DFT results

Calculations on interstitial C (charge -1; spin moment 1 μB; 4.5 Å into the amorphous SiO2 from the interface; nearest its centre are C at 0.0 Å, O at 1.4 Å and Si at 1.8 Å) in a stack of SiO2 on 4H-SiC(11-20) with PBEsol on HSE06 geometries (remark: atoms' shifts narrowly missed their lab check; one small model of the interface) yield an average initial-state O 1s BE shift due to the defect for 2 atoms 2.8 Å from its center of -0.62 eV, an initial-state O 1s BE with the defect minus that without it, for one atom 2.9 Å from the defect center of -0.39 eV, an initial-state O 1s BE with the defect minus that without it, for one atom 3.0 Å from the defect center of -0.35 eV, an initial-state O 1s BE with the defect minus that without it, for one atom 3.2 Å from the defect center of -0.28 eV, an initial-state O 1s BE with the defect minus that without it, for one atom 3.4 Å from the defect center of 0.06 eV and an initial-state Si 2p BE with the defect minus that without it, for one atom 3.4 Å from the defect center of -0.72 eV.
Calculations on interstitial H (charge +1; 2.2 Å into the orthorhombic Hf0.5Zr0.5O2 from the interface; nearest its centre are H at 0.0 Å, O at 1.0 Å and O at 1.8 Å) in a stack of layer of (100)-oriented o-Hf$_{0.5}$Zr$_{0.5}$O$_{2}$ with an amorphous SiO$_{2}$ underlayer with PBEsol on HSE06 geometries (remark: atoms' shifts narrowly missed their lab check; one small model of the interface; the alloy is an ordered stand-in) yield an initial-state O 1s BE with the defect minus that without it, for one atom 1.0 Å from the defect center of 1.07 eV, an initial-state O 1s BE with the defect minus that without it, for one atom 1.8 Å from the defect center of 0.54 eV, an initial-state O 1s BE with the defect minus that without it, for one atom 2.3 Å from the defect center of 0.22 eV, a defect-induced Hf 4f BE shift without final-state effects (one atom 2.5 Å from the defect center, lower signed value of the 2 site types there) of 0.05 eV, an initial-state Hf 4f core-level shift (CLS) in binding energy due to the defect for a single atom at 2.5 Å from its centre (higher in value of 2 inequivalent sites there) of 0.18 eV and a defect-induced initial-state O 1s binding-energy shift for one atom 2.6 Å from the defect center (3rd highest value among 3 site types at that distance) of 0.09 eV.
Calculations on an O vacancy (charge -2; 1.8 Å into the monoclinic HfO2 from the interface; nearest its centre are Hf at 1.9 Å, Hf at 2.0 Å and Hf at 2.1 Å) in a stack of (001)-oriented monoclinic HfO$_{2}$ on amorphous SiO$_{2}$ with PBEsol on HSE06 geometries (remark: atoms' shifts narrowly missed their lab check; one small model of the interface) yield an initial-state O 1s BE with the defect minus that without it, for one atom 2.8 Å from the defect center of -0.47 eV, an initial-state O 1s BE with the defect minus that without it, for one atom 2.9 Å from the defect center of -0.34 eV, a defect-induced O 1s BE shift without final-state effects (one atom 3.1 Å from the defect center, lower signed value of the 2 site types there) of -0.62 eV, an initial-state O 1s core-level shift (CLS) in binding energy due to the defect for a single atom at 3.1 Å from its centre (higher in value of 2 inequivalent sites there) of -0.41 eV, an initial-state O 1s BE with the defect minus that without it, for one atom 3.2 Å from the defect center of -0.18 eV and an initial-state O 1s BE with the defect minus that without it, for one atom 3.4 Å from the defect center of -0.46 eV.
With PBEsol on HSE06 geometries, we obtain for a Ga vacancy with added H (charge +1; spin moment 1 μB; 2.8 Å into the amorphous InGaZnO4 from the interface; nearest its centre are H at 0.7 Å, O at 1.5 Å and O at 1.9 Å) in a stack of amorphous SiO2 on amorphous InGaZnO4 (remark: atoms' shifts narrowly missed their lab check; one small model of the interface; includes a wider rearrangement of the stack) an initial-state O 1s BE with the defect minus that without it, for one atom 3.2 Å from the defect center of 0.38 eV, a defect-induced Ga 2p BE shift without final-state effects (one atom 3.2 Å from the defect center, lower signed value of the 2 site types there) of -0.21 eV, an initial-state Ga 2p core-level shift (CLS) in binding energy due to the defect for a single atom at 3.2 Å from its centre (higher in value of 2 inequivalent sites there) of 0.09 eV, an initial-state In 3d BE with the defect minus that without it, for one atom 3.3 Å from the defect center of 0.18 eV, an initial-state In 3d BE with the defect minus that without it, for one atom 3.5 Å from the defect center of 0.76 eV and a defect-induced initial-state O 1s binding-energy shift for one atom 3.5 Å from the defect center (3rd highest value among 3 site types at that distance) of -0.01 eV.
Calculations on a Si dangling bond (backed by three O) (charge 0; spin moment 1 μB; 2.6 Å into the amorphous SiO2 from the interface; nearest its centre are Si at 0.0 Å, O at 1.6 Å and O at 1.6 Å) in a stack of SiO2 on Si(001) (model 2) with PBEsol on HSE06 geometries (remark: atoms' shifts narrowly missed their lab check; one small model of the interface) yield an initial-state O 1s BE with the defect minus that without it, for one atom 3.6 Å from the defect center of 0.01 eV, an initial-state O 1s BE with the defect minus that without it, for one atom 3.7 Å from the defect center of -0.01 eV, an average initial-state O 1s BE shift due to the defect for 2 atoms 3.9 Å from its center of 0.00 eV, an initial-state O 1s BE with the defect minus that without it, for one atom 4.0 Å from the defect center of 0.00 eV and an average initial-state O 1s BE shift due to the defect for 2 atoms 4.1 Å from its center of -0.01 eV.
With PBEsol on r2SCAN geometries, we obtain for Cl on N's site (in the electrode's outer plane; nearest its centre are Cl at 0.0 Å, Ti at 2.4 Å and Ti at 2.4 Å) in a stack of TiN(001)/amorphous HfO$_{2}$/TiN(001) with an excess of 5.2 O atoms nm⁻² (remark: atoms' shifts narrowly missed their lab check; one small model of the interface; the stack has a lower, rebuilt form; includes a wider rearrangement of the stack; atoms move off their sites) a defect-induced O 1s XPS binding energy shift in the initial-state approximation for the one atom of the highest-valued of 3 types located 2.8 Å from the center of the defect of 0.36 eV, an initial-state Hf 4f BE with the defect minus that without it, for one atom 2.9 Å from the defect center of 0.04 eV, a defect-induced N 1s BE shift without final-state effects (one atom 3.0 Å from the defect center, lower signed value of the 2 site types there) of -0.27 eV, an initial-state N 1s core-level shift (CLS) in binding energy due to the defect for a single atom at 3.0 Å from its centre (higher in value of 2 inequivalent sites there) of -0.04 eV, an initial-state O 1s BE with the defect minus that without it, for one atom 3.1 Å from the defect center of 0.12 eV and a defect-induced N 1s BE shift without final-state effects (one atom 3.1 Å from the defect center, lower signed value of the 2 site types there) of -0.22 eV.